{"compound": "Ti3SiC2", "space_group": "P63/mmc", "system": "Ge migration by the interstitial mechanism", "method": "DFT (r2SCAN)", "remark": "not checked against measurements", "migration barrier (within the (001) plane) [eV]": 0.56, "upper bound on the migration barrier (in all three dimensions) [eV]": 9.66, "solution energy at the highest saddle (against bulk Ge) [eV]": 1.58}
{"compound": "initially bare Ge(100), with buckled dimers (p(2×2)), then modified (added F: 12.5 per nm²)", "system": "recoil ejection of F from the surface, kick along the outward normal to the F atom, which has 1 F-Ge bond to the surface and is outermost, 1.28 nm² cell at 0 K", "method": "DFT (r2SCAN)", "remark": "Bader's method divides the host's own bonds unreliably", "mean Bader charge of the Ge bonded to it (before the kick) [e]": 1.31}
{"compound": "the aqueous cleavage of the Si-O bond of Si(OH)2-O in the ring Si(OH)2O(SiH2O)2 (a cluster model of strained SiO2) by HF with HCl", "system": "3 further explicit waters, etchant at 1 mol/L, its parts already together, associative path", "method": "LC-ωPBE-D3(BJ)/SMD//B3LYP-D4", "remark": "this method missed its lab check", "Gibbs energy of the reactant complex relative to the separated reactants (25 °C) [kJ/mol]": 20.1, "Gibbs energy of the first transition state relative to the separated reactants (Si-F forms and H transfer, 25 °C) [kJ/mol]": 61.7, "Gibbs energy of the first intermediate relative to the separated reactants (adduct, 25 °C) [kJ/mol]": 38.5, "Gibbs energy of the second intermediate relative to the separated reactants (adduct, 25 °C) [kJ/mol]": 47.6, "Gibbs energy of the product complex relative to the separated reactants (25 °C) [kJ/mol]": -4.7}
{"compound": "amorphous hydrogenated carbon (a-C:H) containing 36 at.% hydrogen (C96H54 model)", "system": "reaction C=C + HCl → C(Cl)-CH of one molecule with one C=C bond, at one 1.37 Å bond picked for a low product, with the attacked C bonded to 1 H and 2 C, and the double bond's other C to 3 C at angles of 108° and 127° to the bond", "method": "rev-vdW-DF2 on r2SCAN+rVV10 geometries", "remark": "the same calculation in r2SCAN+rVV10 missed its lab check on reaction energies; the glass is a bond-switching model", "reaction energy (from the free gas and the empty glass, negative if favourable) [eV]": -1.54}
{"compound": "fluorinated m-ZrO2(-111) with 18.0 F/nm²", "system": "reaction Zr* + 4 F* + NH3(g) → Zr vacancy + ZrF4(NH3)(g) at a top Zr atom (originally bonded to 6 F; already out on the surface, 6.4 Å from its lattice site), in a rebuilt form of the surface, 1.33 nm² cell", "method": "RPBE//r2SCAN+rVV10", "remark": "not checked against measurements; the surface has many rebuilt forms, and lower ones may exist; the surface is metastable, as it has a lower form", "overall reaction energy per atom removed [eV]": 0.22}
{"compound": "O penetration into Ti(0001)", "system": "1.9 O atoms/nm², from its most stable site up to 2.15 Å deep to that 2.15 to 4.3 Å deep", "method": "rev-vdW-DF2", "remark": "this method missed its lab check; magnetic, but relaxed without spin; a lower route may have been missed", "overall barrier (without zero-point energy) [eV]": 1.47, "zero-point correction to the barrier [eV]": -0.03, "rate prefactor (300 °C) [s⁻¹]": 8.9e+12}
{"compound": "gaseous WF5(NiPr2)", "system": "name: (diisopropylamido)pentafluorotungsten", "method": "ωB97X-D3(BJ)", "Hirshfeld charge on the W atom [e]": 0.88, "least positive Hirshfeld charge on one F atom [e]": -0.23, "most positive Hirshfeld charge on one F atom [e]": -0.17, "Hirshfeld charge on the diisopropylamido ligand [e]": 0.10}
{"compound": "amorphous In-Ga-O with In:Ga = 1:2", "system": "O atom (bonded to 3 Ga at 1.86 to 2.03 Å), defect-free, quenched sample 5", "method": "r2SCAN with semicore states", "remark": "such values missed their lab check; a learned potential made the glass", "quadrupole coupling C_Q of ¹⁷O [MHz]": 5.76}